{"formula": "clean TiN(100)", "case": "reaction [C5H4N]* + Ru(EtCp)(dmpd) → dmpd* + [C5H4N]Ru(EtCp)* (Ru(EtCp)(dmpd) = (2,4-dimethylpentadienyl)(ethylcyclopentadienyl)ruthenium) at a full inhibitor layer of pyridine (bound by pyridine → C5H4N* + ½ H2; 4.5 per nm²), less one molecule per cell,, slab cell with a surface area of 1.78 nm²", "xc": "optB88-vdW//r2SCAN+rVV10", "remark": "not checked against measurements; a structure isn't fully relaxed; from a constrained structure, not a true saddle", "transition-state energy (relative to the separated reactants) [eV]": 5.91}
{"formula": "Si–H cleavage reaction of SiF3-H with OH⁻ in water", "case": "3 additional explicit water molecules, 1 M etchant, associative mechanism", "xc": "DLPNO-CCSD(T)/CBS//B3LYP-D4 plus ωB97M-V/SMD solvation", "remark": "this method missed its lab check; no saddle was found, so a constrained structure stands in for it", "Gibbs energy of the first transition state relative to the separated reactants (Si-O forms and H transfer, 25 °C) [kJ/mol]": 34.2}
{"formula": "rhodium monosilicide (RhSi)", "sg": "Pnma", "case": "(111) slab, outer planes as cut: Si/Rh/Rh/Si at depths of 0.0/0.8/1.1/1.9 Å, axes: 5.6 × 3.1 × 6.4 Å", "xc": "rev-vdW-DF2", "remark": "not checked against measurements; the surface reconstructs far from this termination", "surface energy [J/m²]": 2.2}
{"formula": "otherwise H-covered Si(001)-2×1 with rebonded SB steps", "case": "reaction GeH4(g) → GeH3* + H* (dissociative adsorption) at two neighbouring rebonded atoms at a step's foot (bare Si and bare Si), 4.73 nm² cell", "xc": "RPBE//r2SCAN+rVV10", "remark": "r2SCAN+rVV10 missed its lab check on barriers", "activation barrier (from the adsorbed state) [eV]": 0.11, "transition-state energy (relative to the separated reactants) [eV]": 0.17, "overall barrier (largest rise from any state to a later one) [eV]": 0.17}
{"formula": "surface obtained from bare rutile SnO2(110) by removing 0.8 O per nm² and incorporating 2 Cl for every O lost", "case": "A = 1.29 nm² per surface cell", "xc": "r2SCAN+rVV10", "remark": "sensitive to the slab's thickness", "mean Bader charge (added Cl bonded to 1 Sn) [e]": -0.58, "mean Cl-Sn bond length (added Cl bonded to 1 Sn) [Å]": 2.349}
{"formula": "an extra O atom in amorphous TiSi", "case": "mean over cells", "xc": "r2SCAN on a learned potential's geometries", "remark": "a learned potential made the glass; too high, as those sites weren't relaxed in DFT", "median energy of its other sites above the most stable [eV]": 1.64}
{"formula": "a-HfO2 with an OH site density of 6.7 sites/nm²", "case": "bis(ethylcyclopentadienyl)ruthenium adsorbed on a full inhibitor layer of (dimethylamino)trimethylsilane (bound by SiMe3(NMe2) + H* → SiC3H9* + C2H7N; 2.5 per nm²), slab cell with a surface area of 1.19 nm²", "xc": "transition-state theory on ωB97M-V//r2SCAN+rVV10", "remark": "not checked against measurements; one patch of a glass that a learned potential made; with estimated vibrations", "Arrhenius activation energy of molecular desorption (250 °C) [eV]": 0.93, "log10 of the rate constant of molecular desorption in s⁻¹ (150 °C)": 7.2, "log10 of the rate constant of molecular desorption in s⁻¹ (250 °C)": 9.3, "log10 of the rate constant of molecular desorption in s⁻¹ (350 °C)": 10.7}
{"formula": "InGaZnO4 in the amorphous phase", "case": "metal atom (of those within 4 Å) whose 1s level changes most at interstitial H (charge +1)", "xc": "LAK ΔSCF on r2SCAN geometries", "remark": "not checked against measurements; a learned potential made the glass; some sites include a lasting rearrangement of the glass", "scatter (1σ) of the core-level Ga 2p binding-energy shift (over 25 sites where that is Ga) [eV]": 0.23, "scatter (1σ) of the core-level In 3d binding-energy shift (over 11 sites where that is In) [eV]": 0.24}
{"formula": "Ga2O3 in the amorphous phase", "case": "Ga atom (neighbours O at 1.82, 1.86, 1.86 and 1.87 Å; nearest metal Ga at 3.11 Å; 4.95 Å from the defect) at an O vacancy holding one H (charge 0; as H on metal; the missing O was bonded to 3 Ga; nearest metals Ga at 1.1 Å, Ga at 1.8 Å, Ga at 3.0 Å, Ga at 3.5 Å and Ga at 3.7 Å)", "xc": "HSE06 on r2SCAN geometries", "remark": "a learned potential made the glass; this form is never the stable one in HSE06", "net s spin on the atom (in its PAW sphere) [electrons]": 0.001, "net p spin on the atom (in its PAW sphere) [electrons]": 0.001, "net d spin on the atom (in its PAW sphere) [electrons]": 0.000}
{"formula": "the gas-phase protolysis Ti(N(CH3)2)4 + NH3 → Ti(N(CH3)2)3(NH2) + HN(CH3)2", "xc": "r2SCAN-D4//ωB97X-D3(BJ)", "remark": "the same calculation in ωB97M-V missed its lab check on activation energies", "activation enthalpy at 298 K (from separated reactants, singlet path) [kJ/mol]": 41.8}
{"formula": "interstitial Ba atom in organosilicate glass (SiCOH) with CH3:Si = 1:1", "case": "total charge +1, EF halfway between the band edges, sample mean over cells with the metal at each cell's lowest-energy site", "xc": "r2SCAN+rVV10 on r2SCAN geometries", "remark": "not checked against measurements; the glass is a bond-switching model", "solution energy (against bulk Ba) [eV]": -0.61, "solution energy (against a free Ba atom) [eV]": -2.81}
{"formula": "isolated neutral Mg–Ta diatomic system", "case": "lowest-energy state found, with respect to the isolated atoms", "xc": "scalar-relativistic PBE0", "remark": "not checked against measurements; lacks spin-orbit coupling, which matters here", "interaction energy (1.5 Å apart) [eV]": 15.38, "interaction energy (1.6 Å apart) [eV]": 11.03, "interaction energy (1.8 Å apart) [eV]": 5.676, "interaction energy (2 Å apart) [eV]": 2.616, "interaction energy (2.2 Å apart) [eV]": 0.862, "interaction energy (2.4 Å apart) [eV]": -0.014}
{"formula": "amorphous SiO2 with 4.1 OH per nm²", "case": "MoCl5 adsorbed on a full inhibitor layer of phenylphosphonic acid (bound by PhPO3H2 + OH* → PC6H6O3* + H2O; 3.4 per nm²), 1.45 nm² cell", "xc": "optB88-vdW//r2SCAN+rVV10", "remark": "not checked against measurements; one patch of a glass that a learned potential made; the slab has a lower form", "molecular adsorption energy (negative if bound) [eV]": -0.80}
{"formula": "amorphous Ga-Zn oxide (Ga:Zn = 1:1)", "case": "Ga atom (bonded to 4 O; 3.55 Å from the defect) at an O vacancy (charge +2; the missing O was bonded to 1 Ga and 3 Zn; nearest metals Ga at 2.5 Å, Zn at 2.6 Å, Zn at 2.7 Å, Zn at 2.8 Å and Ga at 3.6 Å)", "xc": "r2SCAN", "remark": "such values missed their lab check; a learned potential made the glass; includes a lasting rearrangement of the glass", "quadrupole coupling C_Q of ⁷¹Ga [MHz]": 24.1, "field-gradient asymmetry η": 0.27}
{"formula": "antipolar orthorhombic (Pbca) ZrO2 with Fe on 12.5% of the cation sites and compensating vacancies on 3.12% of the O sites", "case": "stress-free, one quasi-random Zr28Fe4O62 cell", "xc": "LDA", "remark": "not checked against measurements", "energy relative to the polar Pca21 phase [meV per formula unit]": 6.8}
{"formula": "CH3CHCH2 adsorbed on Si-terminated IrSi(011) (axes b < a < c)", "xc": "rev-vdW-DF2", "remark": "this method missed its lab check on binding energies", "harmonic free energy of adsorption at 10 Pa (200 °C) [eV]": 0.21, "harmonic free energy of adsorption at 10 Pa (300 °C) [eV]": 0.48, "harmonic free energy of adsorption at 10 Pa (400 °C) [eV]": 0.76}
{"formula": "amorphous indium gallium zinc oxide with an atomic ratio of In:Ga:Zn = 1:1:2", "case": "Ga atom (bonded to 4 O; 3.48 Å from the defect) at interstitial H (charge +1; as a hydroxyl; nearest metals Zn at 2.3 Å, Zn at 2.5 Å, Ga at 2.5 Å, In at 2.9 Å and Ga at 3.0 Å)", "xc": "r2SCAN", "remark": "not checked against measurements; a learned potential made the glass; without the cell's charged background, about 0.2 eV higher per unit of positive charge; with the core hole its sign may differ", "initial-state Ga 1s binding-energy shift (relative to its element's mean in the defect-free film) [eV]": -0.33, "initial-state Ga 1s binding-energy shift (relative to the same atom without the defect) [eV]": -0.04}
{"formula": "Mo(CH2CHCH2)4(g) + 2 CH3OH(g) → Mo(s) + 4 CH3CHCH2(g) + 2 HCHO(g)", "xc": "r2SCAN+rVV10//rev-vdW-DF2", "remark": "this method missed its lab check, putting depositions too far uphill", "electronic reaction energy [eV]": 0.49, "reaction free energy with each gas at 1 bar (200 °C) [eV]": -2.68, "reaction free energy with each gas at 1 bar (300 °C) [eV]": -3.28, "reaction free energy with each gas at 1 bar (400 °C) [eV]": -3.86}
{"formula": "Nb3Rh", "sg": "Pm-3n", "case": "r2SCAN structure", "xc": "HSE06 + Boltzmann transport with a constant relaxation time", "remark": "the same calculation in r2SCAN missed its lab check on Hall coefficients for a constant mean free path", "ordinary weak-field Hall coefficient at 295 K (negative if electron-like) [×10⁻¹⁰ m³/C]": 0.387}
{"formula": "dissociative ionization of gaseous TeH(CF3) into Te(CF3) + H⁺ + 2 e⁻ by electron impact", "xc": "CCSD(T)//ωB97X-D3(BJ)", "remark": "not checked against measurements", "thermochemical threshold energy at 0 K [eV]": 16.34}
{"formula": "a-Ta2O5 with an OH site density of 4.7 sites/nm²", "case": "reaction C4H10O3P* + H2 → BuPO3H2 + H* at a full inhibitor layer of butylphosphonic acid (bound by BuPO3H2 + OH* → PC4H10O3* + H2O; 4.7 per nm²), 1.27 nm² supercell, gas pressure 10 Pa", "xc": "transition-state theory on r2SCAN+rVV10", "remark": "this method missed its lab check on layers' densities and losses; one patch of a glass that a learned potential made; the reference surface relaxed to a lower form; the slab has a lower form", "log10 of the rate constant of desorption of the gaseous product in s⁻¹ (250 °C)": 1.9, "log10 of the reaction probability per collision (250 °C)": -21.2}
{"formula": "magnesia (MgO)", "case": "Na on the Mg site, charge -1, defect conc. 1E20 cm-3, w/o free-carrier scattering", "xc": "r2SCAN + T-matrix and Boltzmann transport", "remark": "this method missed its lab check on dopants that give free carriers; the defect's scattering is probably a little low", "lattice thermal conductivity at 200 K [W/(m K)]": 80.1, "lattice thermal conductivity at 400 K [W/(m K)]": 36.5, "lattice thermal conductivity at 600 K [W/(m K)]": 23.0}
{"formula": "the reaction C2H5* → CH3* + CH2* on Mo/N-terminated β-Mo2N(001)", "xc": "RPBE//rev-vdW-DF2", "remark": "not checked against measurements", "reaction energy (each species adsorbed separately) [eV]": 0.15}
{"formula": "m-zirconium oxide", "case": "S on the O site, oxygen site having 3 zirconium neighbours, mean distance 2.09 Å, excess of spin-up over spin-down worth 1 μB at charge +1 and 0 μB at charge 0", "xc": "r2SCAN + one-dimensional multiphonon theory with HSE06 coupling", "remark": "it has rearranged away from the named sites; one charge is never the lowest (negative U); other routes probably dominate; depends on where the coupling is taken; such values missed their lab check badly, and real capture can be far faster", "direct multiphonon capture cross-section at 300 K (electron capture at charge +1) [cm²]": 1.5e-20}